Computed values

At the transition-state theory on rev-vdW-DF2//r2SCAN+rVV10 level, the reaction SiH2(g) → SiH2* (addition to dangling bonds; the Si atom bridges the two sites) at neighbouring atoms of two dimers in one row (bare Si and bare Si) on clean Si(001)-(2×1) (surface supercell of 2.36 nm²) (remark: r2SCAN+rVV10 missed its lab check on barriers; a lower path may exist; a state with two lone dangling bonds may have a lower, spin-polarized form) shows a log10(k/s⁻¹) from the adsorbed state at 400 °C of 5.5, a log10(k/s⁻¹) from the adsorbed state at 600 °C of 7.2, a log10(k/s⁻¹) from the adsorbed state at 800 °C of 8.3 and a log10(k/s⁻¹) from the adsorbed state at 1000 °C of 9.0.

According to transition-state theory on rev-vdW-DF2//r2SCAN+rVV10, the etch step (*O)2Si(OH)2 + H2O(g) + H2O(g) → (*O)Si(OH)3 + *OH + H2O(g) (H2O breaking the Si-O back bond, with a second H2O as the proton's relay) on amorphous SiO2 with an OH coverage of 4.1 nm⁻² (reactant-state bonds at one Si centre: r(Si–O) = 1.60/1.63/1.64/1.64 Å, cell area = 1.45 nm²) (remark: r2SCAN+rVV10 missed its lab check on barriers; a higher saddle may lie on the way; one patch of a glass that a learned potential made; one site of one small amorphous model; the surface is metastable, as it has a lower form) has a log10(k/s⁻¹) from the adsorbed state at 25 °C of -9.3, a log10(k/s⁻¹) from the adsorbed state at 250 °C of -1.2 and a log10(k/s⁻¹) from the adsorbed state at 600 °C of 3.0.

According to transition-state theory on r2SCAN+rVV10, the reaction O-H* + Ti(OiPr)4 → O-Ti(OiPr)3* + iPrOH (first ligand exchange) on amorphous Ta2O5 with 4.7 OH/nm² (surface supercell of 1.27 nm²) (remark: this method missed its lab check on barriers; one patch of a glass that a learned potential made; the products lie above the transition state) has a log10(k/s⁻¹) from the adsorbed state at 100 °C of 4.5, a log10(k/s⁻¹) from the adsorbed state at 200 °C of 6.3, a log10(k/s⁻¹) from the adsorbed state at 300 °C of 7.4 and a log10(k/s⁻¹) from the adsorbed state at 400 °C of 8.2.

At the transition-state theory on ωB97M-V//r2SCAN+rVV10 level, the reaction N-H* + SiMe3(NMe2) → N-SiMe2(NMe2)* + CH4 (first ligand exchange) on β-Si3N4(0001) with 6.0 NH2 and 6.0 NH per nm² (1.50 nm² cell) (remark: r2SCAN+rVV10 missed its lab check on barriers) shows a log10(k/s⁻¹) from the adsorbed state at 100 °C of -22.0, a log10(k/s⁻¹) from the adsorbed state at 200 °C of -15.1, a log10(k/s⁻¹) from the adsorbed state at 300 °C of -10.6 and a log10(k/s⁻¹) from the adsorbed state at 400 °C of -7.5.

According to transition-state theory on r2SCAN+rVV10, the reaction SiH4(g) → SiH3* + H* (dissociative adsorption) at the two atoms of one dimer (bare Si and bare Si) on clean Si0.5Ge0.5(001)-2×1 (2.46 nm² cell) (remark: this method missed its lab check on barriers; one random arrangement of the alloy) has a log10(k/s⁻¹) from the adsorbed state at 800 °C of 10.4 and a log10(k/s⁻¹) from the adsorbed state at 1000 °C of 10.7.

At the transition-state theory on rev-vdW-DF2//r2SCAN+rVV10 level, the etch step *Cu + *I → CuI(g) (the Cu is an adatom, and takes I from the terrace) on Cu(100) with 1.0×10¹⁴ cm⁻² I adsorbed on the terrace (cell area 1.01 nm²) (remark: not checked against measurements; a higher saddle may lie on the way; the products lie above the transition state) shows a lg(k/s⁻¹) for passage over the barrier at 25 °C of 9.2, a lg(k/s⁻¹) for passage over the barrier at 250 °C of 10.4 and a lg(k/s⁻¹) for passage over the barrier at 600 °C of 11.1.

According to transition-state theory on r2SCAN+rVV10, the reaction Ge-H* + MoO2Cl2 → Ge-MoO2Cl* + HCl (ligand exchange on a hydrogen-ended surface) on H-capped Ge(111) surface, one H per top-layer Ge atom (surface supercell of 1.25 nm²) (remark: not checked against measurements) has a log10(k/s⁻¹) from the adsorbed state at 300 °C of 2.9 and a log10(k/s⁻¹) from the adsorbed state at 400 °C of 4.3.

At the transition-state theory on RPBE//r2SCAN+rVV10 level, the reaction GaH(g) + NH2* → NH(GaH2)* (insertion in a surface bond) at a surface In atom on H-terminated InN(0001) apart from the reaction site (0.75 ML H coverage, H on an adjacent In, 1.30 nm² surface cell) (remark: not checked against measurements; a lower path may exist; the surface rearranged as it relaxed) shows a log10(k/s⁻¹) from the adsorbed state at 400 °C of -4.5, a log10(k/s⁻¹) from the adsorbed state at 550 °C of -1.2 and a log10(k/s⁻¹) from the adsorbed state at 700 °C of 1.1.

At the transition-state theory on HSE06-D3(BJ)//r2SCAN+rVV10 level, the reaction O-H* + O-Si(OEt)3* → (O)2Si(OEt)2* + EtOH (later ligand exchange; following O-H* + Si(OEt)4 → O-Si(OEt)3* + EtOH; the grafted Si is bonded to one O of the surface) on hydroxylated α-Al2O3(0001) surface (15.3 bridging OH nm⁻²) (surface supercell of 1.37 nm²) (remark: r2SCAN+rVV10 missed its lab check on barriers) shows a log10[k(100 °C)/s⁻¹] of -2.8, a log10[k(200 °C)/s⁻¹] of 0.4, a log10[k(300 °C)/s⁻¹] of 2.4 and a log10[k(400 °C)/s⁻¹] of 3.9.

According to transition-state theory on rev-vdW-DF2//r2SCAN+rVV10, the reaction N2H4 → NH2* + NH2* (dissociative adsorption) on bare Mo(110) surface (surface supercell of 1.12 nm²) (remark: r2SCAN+rVV10 missed its lab check on barriers) has a log10(k/s⁻¹) from the adsorbed state at 100 °C of 10.8, a log10(k/s⁻¹) from the adsorbed state at 200 °C of 11.4, a log10(k/s⁻¹) from the adsorbed state at 300 °C of 11.8 and a log10(k/s⁻¹) from the adsorbed state at 400 °C of 12.1.

According to transition-state theory on RPBE//r2SCAN+rVV10, the etch step *WO2Cl + *Cl → WO2Cl2(g) (the W is an adatom, and takes Cl from the terrace) on W(110) with 0.9×10¹⁴ cm⁻² Cl adsorbed on the terrace (cell area 1.13 nm²) (remark: not checked against measurements; a higher saddle may lie on the way; the products lie above the transition state) has a log10 kf (s⁻¹) at 25 °C, from an intermediate over the barrier of -3.9, a log10 kf (s⁻¹) at 250 °C, from an intermediate over the barrier of 3.3 and a log10 kf (s⁻¹) at 600 °C, from an intermediate over the barrier of 7.1.

At the transition-state theory on r2SCAN+rVV10 level, the reaction CH3* + H* → CH2* + H2(g) (elimination from an adsorbed fragment; the group's H leaves with the other site's H, and its C atom bonds to that site) at two neighbouring atoms of a step's edge (Si-CH3 and Si-H) on 4H-polytype SiC, (000-1) surface with bilayer steps, remaining dangling bonds terminated by H (surface supercell of 2.62 nm²) (remark: not checked against measurements) shows a log10[k(1100 °C)/s⁻¹] of -0.2, a log10[k(1350 °C)/s⁻¹] of 2.0 and a log10[k(1600 °C)/s⁻¹] of 3.6.

According to transition-state theory on HSE06-D3(BJ)//r2SCAN+rVV10, the reaction P (second layer) + Ge (top layer) → P (top layer) + Ge (second layer) (direct exchange between the top two layers; the two bonded atoms swap places directly, with no adatom or vacancy to help) on clean Ge(001)-(2×1) (surface supercell of 2.56 nm²) (remark: not checked against measurements; its electronic state is in doubt) has a log10 k_int (k_int in s⁻¹, from an intermediate) at 300 °C of -1.9, a log10 k_int (k_int in s⁻¹, from an intermediate) at 400 °C of 0.4 and a log10 k_int (k_int in s⁻¹, from an intermediate) at 500 °C of 2.1.

According to transition-state theory on RPBE//r2SCAN+rVV10, the reaction NH2* + H* → NH3(g) (recombinative desorption) at two neighbouring top atoms (Ga-NH2 and Ga-H) on In-substituted GaN(0001) (one In at the closest equivalent top-layer position with no bond to the reaction site, surface otherwise H-covered) (H adatoms at 0.75 per surface atom, 1.05 nm² cell) (remark: r2SCAN+rVV10 missed its lab check on barriers; the products lie above the transition state) has a log10[k(700 °C)/s⁻¹] of 6.4, a log10[k(900 °C)/s⁻¹] of 7.4 and a log10[k(1100 °C)/s⁻¹] of 8.2.

At the transition-state theory on ωB97M-V//r2SCAN+rVV10 level, the ligand transfer F* + Si(CH3)4 → CH3* + SiF(CH3)3, which hands CH3 to the added Hf atom (originally bonded to 6 F) on HfF4(100) with a single extra HfF4 formula unit (cell area 1.52 nm²) (remark: r2SCAN+rVV10 missed its lab check on barriers) shows a log10(k/s⁻¹) from the adsorbed state at 150 °C of -4.4, a log10(k/s⁻¹) from the adsorbed state at 250 °C of -1.2 and a log10(k/s⁻¹) from the adsorbed state at 350 °C of 1.0.